Simulation summary

r²SCAN gives Zr4Sn2CN (P-3m1) an EFG tensor eigenvalue V_zz for Sn of -28.9 ×10²¹ V/m², a Sn quadrupolar asymmetry parameter η_Q of 0.00, an EFG tensor eigenvalue V_zz for C of 0.18 ×10²¹ V/m², a C quadrupolar asymmetry parameter η_Q of 0.00, an EFG tensor eigenvalue V_zz for N of -0.14 ×10²¹ V/m² and a N quadrupolar asymmetry parameter η_Q of 0.00.